Computed values

CaZrN2 (space group R-3m), at 12 GPa
functional: PBEsol on HSE06 bands + SOC
directionally averaged electron mobility at 300 K: 478.0 cm² V⁻¹ s⁻¹
electron mobility in the ab plane at 300 K: 488.2 cm² V⁻¹ s⁻¹
electron mobility μ_e in the c direction at 300 K: 457.4 cm² V⁻¹ s⁻¹
hole mobility μ_h at 300 K (averaged over directions): 225.6 cm² V⁻¹ s⁻¹
in-plane (ab) hole mobility at 300 K: 265.4 cm² V⁻¹ s⁻¹
mobility of holes in the c direction at 300 K: 145.9 cm² V⁻¹ s⁻¹

tetragonal Al4N3P (space group I-42m, #121)
functional: PBEsol on HSE06 bands + SOC
directionally averaged electron mobility at 300 K: 1192 cm² V⁻¹ s⁻¹
electron mobility in the ab plane at 300 K: 1130 cm² V⁻¹ s⁻¹
electron mobility μ_e in the c direction at 300 K: 1317 cm² V⁻¹ s⁻¹
hole mobility μ_h at 300 K (averaged over directions): 112.1 cm² V⁻¹ s⁻¹
in-plane (ab) hole mobility at 300 K: 110.8 cm² V⁻¹ s⁻¹

cubic PdTiGe (space group F-43m, #216), +1.5% (110) biaxial strain
functional: PBEsol on HSE06 bands + SOC
directionally averaged electron mobility at 300 K: 96.67 cm² V⁻¹ s⁻¹
mean mobility of electrons parallel to the strained plane at T = 300 K: 101.7 cm² V⁻¹ s⁻¹
μ_e at 300 K (⊥ strained plane): 86.72 cm² V⁻¹ s⁻¹
hole mobility μ_h at 300 K (averaged over directions): 115.7 cm² V⁻¹ s⁻¹
mean μ_p within the strained plane at T = 300 K: 74.97 cm² V⁻¹ s⁻¹
hole mobility perpendicular to the strained plane at 300 K: 197.1 cm² V⁻¹ s⁻¹

orthorhombic ordered Sc0.75In0.25N (space group Pmmm, #47), -2.4% (010) biaxial strain
functional: PBEsol on HSE06 bands + SOC
directionally averaged electron mobility at 300 K: 378.1 cm² V⁻¹ s⁻¹
mean mobility of electrons parallel to the strained plane at T = 300 K: 493.6 cm² V⁻¹ s⁻¹
μ_e at 300 K (⊥ strained plane): 147.1 cm² V⁻¹ s⁻¹
hole mobility μ_h at 300 K (averaged over directions): 143.9 cm² V⁻¹ s⁻¹
mean μ_p within the strained plane at T = 300 K: 179.1 cm² V⁻¹ s⁻¹

rhombohedral Al4C3 (space group R-3m), -1% biaxial strain in the (10-10) plane
functional: PBEsol on HSE06 bands + SOC
directionally averaged electron mobility at 300 K: 242.6 cm² V⁻¹ s⁻¹
mean mobility of electrons parallel to the strained plane at T = 300 K: 166.8 cm² V⁻¹ s⁻¹
μ_e at 300 K (⊥ strained plane): 394.2 cm² V⁻¹ s⁻¹
hole mobility μ_h at 300 K (averaged over directions): 50.98 cm² V⁻¹ s⁻¹
mean μ_p within the strained plane at T = 300 K: 67.56 cm² V⁻¹ s⁻¹
hole mobility perpendicular to the strained plane at 300 K: 17.81 cm² V⁻¹ s⁻¹

rhombohedral AlSiS (space group R-3m, #166), +1.5% (0001) biaxial strain
functional: PBEsol on HSE06 bands + SOC
remark: doubtful
directionally averaged electron mobility at 300 K: 55.14 cm² V⁻¹ s⁻¹
μ_e at 300 K (⊥ strained plane): 37.38 cm² V⁻¹ s⁻¹
hole mobility perpendicular to the strained plane at 300 K: 0.151 cm² V⁻¹ s⁻¹

In2AlP2As (space group P3m1), -0.5% biaxial strain in the (0001) plane
functional: PBEsol on HSE06 bands + SOC
directionally averaged electron mobility at 300 K: 3026 cm² V⁻¹ s⁻¹
mean mobility of electrons parallel to the strained plane at T = 300 K: 3076 cm² V⁻¹ s⁻¹
μ_e at 300 K (⊥ strained plane): 2926 cm² V⁻¹ s⁻¹
hole mobility μ_h at 300 K (averaged over directions): 214.5 cm² V⁻¹ s⁻¹
mean μ_p within the strained plane at T = 300 K: 272.7 cm² V⁻¹ s⁻¹
hole mobility perpendicular to the strained plane at 300 K: 98.21 cm² V⁻¹ s⁻¹

ZnO (space group F-43m), -1.6% biaxial strain in the (110) plane
functional: PBEsol on HSE06 bands + SOC
directionally averaged electron mobility at 300 K: 388.0 cm² V⁻¹ s⁻¹
mean mobility of electrons parallel to the strained plane at T = 300 K: 378.0 cm² V⁻¹ s⁻¹
μ_e at 300 K (⊥ strained plane): 408.0 cm² V⁻¹ s⁻¹
experimental value: unstrained ZnO (adamantine, P63mc): electron mobility 200 cm²/(V s) (300 K, Hall mobility)

cubic IrScMgGe (space group F-43m, #216)
functional: PBEsol on HSE06 bands + SOC
directionally averaged electron mobility at 300 K: 326.9 cm² V⁻¹ s⁻¹
hole mobility μ_h at 300 K (averaged over directions): 92.09 cm² V⁻¹ s⁻¹

RbGaAsH (space group P3m1)
functional: PBEsol on HSE06 bands + SOC
directionally averaged electron mobility at 300 K: 818.7 cm² V⁻¹ s⁻¹
electron mobility in the ab plane at 300 K: 1110 cm² V⁻¹ s⁻¹
electron mobility μ_e in the c direction at 300 K: 235.3 cm² V⁻¹ s⁻¹
hole mobility μ_h at 300 K (averaged over directions): 88.60 cm² V⁻¹ s⁻¹
in-plane (ab) hole mobility at 300 K: 132.3 cm² V⁻¹ s⁻¹
mobility of holes in the c direction at 300 K: 1.292 cm² V⁻¹ s⁻¹

tetragonal ordered Mg0.5Zn0.5SiN2 (space group I-4, #82)
functional: PBEsol on HSE06 bands + SOC
directionally averaged electron mobility at 300 K: 350.0 cm² V⁻¹ s⁻¹
electron mobility in the ab plane at 300 K: 373.3 cm² V⁻¹ s⁻¹
electron mobility μ_e in the c direction at 300 K: 303.4 cm² V⁻¹ s⁻¹
hole mobility μ_h at 300 K (averaged over directions): 28.30 cm² V⁻¹ s⁻¹
in-plane (ab) hole mobility at 300 K: 29.34 cm² V⁻¹ s⁻¹
mobility of holes in the c direction at 300 K: 26.22 cm² V⁻¹ s⁻¹

Sr2SeTe (space group P4/mmm)
functional: PBEsol on HSE06 bands + SOC
directionally averaged electron mobility at 300 K: 50.63 cm² V⁻¹ s⁻¹
electron mobility in the ab plane at 300 K: 58.38 cm² V⁻¹ s⁻¹
electron mobility μ_e in the c direction at 300 K: 35.12 cm² V⁻¹ s⁻¹

Be3ZnSe4 (space group P-43m), +0.5% biaxial strain in the (110) plane
functional: PBEsol on HSE06 bands + SOC
directionally averaged electron mobility at 300 K: 187.8 cm² V⁻¹ s⁻¹
mean mobility of electrons parallel to the strained plane at T = 300 K: 195.6 cm² V⁻¹ s⁻¹
μ_e at 300 K (⊥ strained plane): 172.2 cm² V⁻¹ s⁻¹
hole mobility μ_h at 300 K (averaged over directions): 119.5 cm² V⁻¹ s⁻¹
mean μ_p within the strained plane at T = 300 K: 97.09 cm² V⁻¹ s⁻¹
hole mobility perpendicular to the strained plane at 300 K: 164.3 cm² V⁻¹ s⁻¹

rhombohedral zinc germanium nitride (space group R-3m, #166), -1% (10-10) biaxial strain
functional: PBEsol on HSE06 bands + SOC
directionally averaged electron mobility at 300 K: 234.7 cm² V⁻¹ s⁻¹
mean mobility of electrons parallel to the strained plane at T = 300 K: 215.4 cm² V⁻¹ s⁻¹
μ_e at 300 K (⊥ strained plane): 273.2 cm² V⁻¹ s⁻¹
hole mobility μ_h at 300 K (averaged over directions): 71.69 cm² V⁻¹ s⁻¹
mean μ_p within the strained plane at T = 300 K: 79.05 cm² V⁻¹ s⁻¹
hole mobility perpendicular to the strained plane at 300 K: 56.97 cm² V⁻¹ s⁻¹
experimental value: ZnGeN2 (phase not stated): electron mobility 17 cm²/(V s) (298 K, Hall mobility, highest among MOCVD films on sapphire, unintentional n-type 2e18-2e19 cm-3)

tetragonal ordered Ga0.5Al0.5N (space group P4/nmm, #129), +1.6% (001) biaxial strain
functional: PBEsol on HSE06 bands + SOC
directionally averaged electron mobility at 300 K: 559.3 cm² V⁻¹ s⁻¹
mean mobility of electrons parallel to the strained plane at T = 300 K: 679.0 cm² V⁻¹ s⁻¹
μ_e at 300 K (⊥ strained plane): 319.9 cm² V⁻¹ s⁻¹
hole mobility μ_h at 300 K (averaged over directions): 108.7 cm² V⁻¹ s⁻¹
mean μ_p within the strained plane at T = 300 K: 104.4 cm² V⁻¹ s⁻¹
hole mobility perpendicular to the strained plane at 300 K: 117.2 cm² V⁻¹ s⁻¹
experimental value: Ga0.5Al0.5N (alloy, P63mc): electron mobility 74 cm²/(V s) (film, 4.4e+18 carriers per cm³, n-type, Si-In co-doped); Ga0.5Al0.5N (alloy, wurtzite, P63mc): hole mobility 2.7 cm²/(V s) (film, 2.2e+17 carriers per cm³, p-type, Mg-doped, on AlN/sapphire template)

tetragonal Al3PAs2 (space group I-4m2, #119), -2% (001) biaxial strain
functional: PBEsol on HSE06 bands + SOC
directionally averaged electron mobility at 300 K: 585.5 cm² V⁻¹ s⁻¹
mean mobility of electrons parallel to the strained plane at T = 300 K: 517.2 cm² V⁻¹ s⁻¹
μ_e at 300 K (⊥ strained plane): 722.0 cm² V⁻¹ s⁻¹
hole mobility μ_h at 300 K (averaged over directions): 319.9 cm² V⁻¹ s⁻¹
mean μ_p within the strained plane at T = 300 K: 358.9 cm² V⁻¹ s⁻¹
hole mobility perpendicular to the strained plane at 300 K: 242.1 cm² V⁻¹ s⁻¹

Al2CO (space group I-42d)
functional: PBEsol on HSE06 bands + SOC
directionally averaged electron mobility at 300 K: 377.2 cm² V⁻¹ s⁻¹
electron mobility in the ab plane at 300 K: 386.6 cm² V⁻¹ s⁻¹
electron mobility μ_e in the c direction at 300 K: 358.3 cm² V⁻¹ s⁻¹
hole mobility μ_h at 300 K (averaged over directions): 25.57 cm² V⁻¹ s⁻¹
in-plane (ab) hole mobility at 300 K: 21.81 cm² V⁻¹ s⁻¹
mobility of holes in the c direction at 300 K: 33.09 cm² V⁻¹ s⁻¹

wurtzite gallium phosphide (space group P6_3mc, #186)
functional: PBEsol on HSE06 bands + SOC
directionally averaged electron mobility at 300 K: 187.1 cm² V⁻¹ s⁻¹
electron mobility in the ab plane at 300 K: 203.9 cm² V⁻¹ s⁻¹
electron mobility μ_e in the c direction at 300 K: 153.5 cm² V⁻¹ s⁻¹
electron mobility along the stress direction at 300 K: 203.9 cm² V⁻¹ s⁻¹
average electron mobility perpendicular to the stress at 300 K: 178.7 cm² V⁻¹ s⁻¹
hole mobility μ_h at 300 K (averaged over directions): 238.9 cm² V⁻¹ s⁻¹
experimental value: GaP (F-43m): hole mobility 150 cm²/(V s) (298 K); GaP (zincblende, F-43m): electron mobility 200 cm²/(V s) (300 K), electron mobility 160 cm²/(V s) (300 K, donor density about 1e17 cm-3)

cubic SnRhZrLi (space group F-43m, #216)
functional: PBEsol on HSE06 bands + SOC
directionally averaged electron mobility at 300 K: 12.51 cm² V⁻¹ s⁻¹
mean mobility of electrons parallel to the strained plane at T = 300 K: 12.51 cm² V⁻¹ s⁻¹
μ_e at 300 K (⊥ strained plane): 12.51 cm² V⁻¹ s⁻¹
hole mobility μ_h at 300 K (averaged over directions): 26.89 cm² V⁻¹ s⁻¹
mean μ_p within the strained plane at T = 300 K: 26.89 cm² V⁻¹ s⁻¹
hole mobility perpendicular to the strained plane at 300 K: 26.89 cm² V⁻¹ s⁻¹

rhombohedral AlBP2 (space group R3m, #160), at 6 GPa
functional: PBEsol on HSE06 bands + SOC
remark: doubtful
directionally averaged electron mobility at 300 K: 556.6 cm² V⁻¹ s⁻¹
electron mobility in the ab plane at 300 K: 465.7 cm² V⁻¹ s⁻¹
electron mobility μ_e in the c direction at 300 K: 738.6 cm² V⁻¹ s⁻¹
hole mobility μ_h at 300 K (averaged over directions): 346.5 cm² V⁻¹ s⁻¹
in-plane (ab) hole mobility at 300 K: 464.3 cm² V⁻¹ s⁻¹
mobility of holes in the c direction at 300 K: 110.7 cm² V⁻¹ s⁻¹

KSrP (space group F-43m)
functional: PBEsol on HSE06 bands + SOC
directionally averaged electron mobility at 300 K: 156.7 cm² V⁻¹ s⁻¹

rhombohedral ordered MgS0.5Te0.5 (space group R3m, #160)
functional: PBEsol on HSE06 bands + SOC
directionally averaged electron mobility at 300 K: 247.8 cm² V⁻¹ s⁻¹
electron mobility in the ab plane at 300 K: 235.6 cm² V⁻¹ s⁻¹
electron mobility μ_e in the c direction at 300 K: 272.1 cm² V⁻¹ s⁻¹
hole mobility μ_h at 300 K (averaged over directions): 40.89 cm² V⁻¹ s⁻¹
in-plane (ab) hole mobility at 300 K: 60.59 cm² V⁻¹ s⁻¹
mobility of holes in the c direction at 300 K: 1.479 cm² V⁻¹ s⁻¹

rhombohedral TaSe2H (space group R3m, #160)
functional: PBEsol on HSE06 bands + SOC
directionally averaged electron mobility at 300 K: 505.0 cm² V⁻¹ s⁻¹
electron mobility in the ab plane at 300 K: 459.1 cm² V⁻¹ s⁻¹
electron mobility μ_e in the c direction at 300 K: 596.9 cm² V⁻¹ s⁻¹

orthorhombic tin monosulfide (space group Cmc2_1, #36), -4.5% (001) biaxial strain
functional: PBEsol on HSE06 bands + SOC
directionally averaged electron mobility at 300 K: 256.5 cm² V⁻¹ s⁻¹
mean mobility of electrons parallel to the strained plane at T = 300 K: 277.5 cm² V⁻¹ s⁻¹
μ_e at 300 K (⊥ strained plane): 214.6 cm² V⁻¹ s⁻¹
hole mobility μ_h at 300 K (averaged over directions): 106.5 cm² V⁻¹ s⁻¹
mean μ_p within the strained plane at T = 300 K: 80.94 cm² V⁻¹ s⁻¹
hole mobility perpendicular to the strained plane at 300 K: 157.6 cm² V⁻¹ s⁻¹
experimental value: SnS (Pnma): hole mobility 90 cm²/(V s) (single crystal, 1e+18 carriers per cm³, 300 K, p-type); unstrained SnS (orthorhombic, Pnma): electron mobility 13 cm²/(V s)

tetragonal ordered Ga0.5Al0.5P (space group P-4m2, #115), shear strain of +6.75% between the [100] and [001] directions
functional: PBEsol on HSE06 bands + SOC
directionally averaged electron mobility at 300 K: 320.3 cm² V⁻¹ s⁻¹
hole mobility μ_h at 300 K (averaged over directions): 309.3 cm² V⁻¹ s⁻¹

monoclinic AlB3N4 (space group Pm, #6)
functional: PBEsol on HSE06 bands + SOC
directionally averaged electron mobility at 300 K: 102.0 cm² V⁻¹ s⁻¹
electron mobility along the stress direction at 300 K: 73.04 cm² V⁻¹ s⁻¹
average electron mobility perpendicular to the stress at 300 K: 116.5 cm² V⁻¹ s⁻¹
hole mobility μ_h at 300 K (averaged over directions): 29.59 cm² V⁻¹ s⁻¹
hole mobility along the stress direction at 300 K: 15.36 cm² V⁻¹ s⁻¹
300 K mobility of holes averaged over directions perpendicular to the stress: 36.71 cm² V⁻¹ s⁻¹

tetragonal TiSiC2 (space group P-4m2, #115)
functional: PBEsol on HSE06 bands + SOC
remark: doubtful
directionally averaged electron mobility at 300 K: 710.6 cm² V⁻¹ s⁻¹
electron mobility in the ab plane at 300 K: 862.4 cm² V⁻¹ s⁻¹
electron mobility μ_e in the c direction at 300 K: 407.0 cm² V⁻¹ s⁻¹
electron mobility along the stress direction at 300 K: 407.0 cm² V⁻¹ s⁻¹
average electron mobility perpendicular to the stress at 300 K: 862.4 cm² V⁻¹ s⁻¹
hole mobility μ_h at 300 K (averaged over directions): 254.5 cm² V⁻¹ s⁻¹

B3N2P (space group I-4m2), at 9 GPa
functional: PBEsol on HSE06 bands + SOC
directionally averaged electron mobility at 300 K: 574.1 cm² V⁻¹ s⁻¹
electron mobility in the ab plane at 300 K: 533.6 cm² V⁻¹ s⁻¹
electron mobility μ_e in the c direction at 300 K: 655.0 cm² V⁻¹ s⁻¹
hole mobility μ_h at 300 K (averaged over directions): 187.0 cm² V⁻¹ s⁻¹
in-plane (ab) hole mobility at 300 K: 235.5 cm² V⁻¹ s⁻¹
mobility of holes in the c direction at 300 K: 90.03 cm² V⁻¹ s⁻¹

rhombohedral ordered Sn0.5Ge0.5S0.5Se0.5 (space group R3m, #160), at 0.5 GPa
functional: PBEsol on HSE06 bands + SOC
remark: doubtful
directionally averaged electron mobility at 300 K: 263.7 cm² V⁻¹ s⁻¹
electron mobility in the ab plane at 300 K: 255.4 cm² V⁻¹ s⁻¹
electron mobility μ_e in the c direction at 300 K: 280.2 cm² V⁻¹ s⁻¹
hole mobility μ_h at 300 K (averaged over directions): 116.6 cm² V⁻¹ s⁻¹
in-plane (ab) hole mobility at 300 K: 132.6 cm² V⁻¹ s⁻¹
mobility of holes in the c direction at 300 K: 84.63 cm² V⁻¹ s⁻¹

hexagonal BeNaP (space group P-6m2, #187)
functional: PBEsol on HSE06 bands + SOC
directionally averaged electron mobility at 300 K: 80.38 cm² V⁻¹ s⁻¹
electron mobility in the ab plane at 300 K: 89.63 cm² V⁻¹ s⁻¹
electron mobility μ_e in the c direction at 300 K: 61.88 cm² V⁻¹ s⁻¹
hole mobility μ_h at 300 K (averaged over directions): 65.55 cm² V⁻¹ s⁻¹
in-plane (ab) hole mobility at 300 K: 60.98 cm² V⁻¹ s⁻¹
mobility of holes in the c direction at 300 K: 74.68 cm² V⁻¹ s⁻¹

cubic Al2RuTi (space group F-43m, #216)
functional: PBEsol on HSE06 bands + SOC
directionally averaged electron mobility at 300 K: 225.8 cm² V⁻¹ s⁻¹
mean mobility of electrons parallel to the strained plane at T = 300 K: 225.8 cm² V⁻¹ s⁻¹
μ_e at 300 K (⊥ strained plane): 225.8 cm² V⁻¹ s⁻¹
hole mobility μ_h at 300 K (averaged over directions): 137.4 cm² V⁻¹ s⁻¹
mean μ_p within the strained plane at T = 300 K: 137.4 cm² V⁻¹ s⁻¹
hole mobility perpendicular to the strained plane at 300 K: 137.4 cm² V⁻¹ s⁻¹

rocksalt gallium nitride (space group Fm-3m, #225), uniaxially strained by +1% along [001]
functional: PBEsol on HSE06 bands + SOC
directionally averaged electron mobility at 300 K: 829.6 cm² V⁻¹ s⁻¹
electron mobility along the stress direction at 300 K: 962.9 cm² V⁻¹ s⁻¹
average electron mobility perpendicular to the stress at 300 K: 763.0 cm² V⁻¹ s⁻¹
hole mobility μ_h at 300 K (averaged over directions): 81.52 cm² V⁻¹ s⁻¹
hole mobility along the stress direction at 300 K: 51.41 cm² V⁻¹ s⁻¹
300 K mobility of holes averaged over directions perpendicular to the stress: 96.57 cm² V⁻¹ s⁻¹
experimental value: unstrained GaN (P63mc): hole mobility 10 cm²/(V s); unstrained GaN (hexagonal, P63mc): electron mobility 900 cm²/(V s) (298 K)